{"formula": "BrGaSe", "sg": "#160", "xc": "derived from a calculation of effective masses (r2SCAN on HSE06+D3's structure, without spin-orbit coupling)", "electron effective mass averaged in the layer plane from r2SCAN [mₑ]": 0.16}